Calculated properties

We ran r2SCAN+rVV10 on the (110) surface of Al4SbAs3 (P-43m) (ending in Al2SbAs over Al2As2 and, on the other side, ending in Al2As2 over Al2SbAs) and found that its γ_avg is 0.87 J/m2 and its average isotropic surface stress (positive = tensile) is 0.6 N/m.
We ran r2SCAN+rVV10 on the (112̄0) surface plane of hexagonal SrAs (#189) (Sr-terminated, with 2 Sr and 6 As beneath, from the bulk band edges) and found that its ionization potential is 1.85 eV.
When the (101) surface of Li2SnS3 (C2/c) (ending in Li2SnS3 over Li2SnS3) is calculated with r2SCAN, the specific surface energy is 0.35 J/m2.
When the (010) surface plane of orthorhombic Cu₂SiSeS₂ (#44) (Cu-terminated, with S beneath) is calculated with r2SCAN, the specific surface energy is 0.38 J/m2.